DFT results

The band of the symmetric Si-C stretch of CH3 bonded to Si (mixed with the symmetric Si-O stretch of O bonded to two Si; one mode per cell) at the reacting site before the step O-SiMe3* + AlMe3 → O-AlMe2* + SiMe4 (earlier: SiMe3(NMe2) binds at O-H and loses NMe2 as HNMe2) on (101)-oriented alpha-cristobalite SiO2 with 4.9 Q3 Si-OH surface sites per nm² (cell area 1.6 nm²) was studied in PBEsol (remark: not checked against measurements; less sure, as it couples to atoms that were held), where its integrated IR absorption intensity per cell, polarised along the surface normal equals 5.0 km/mol.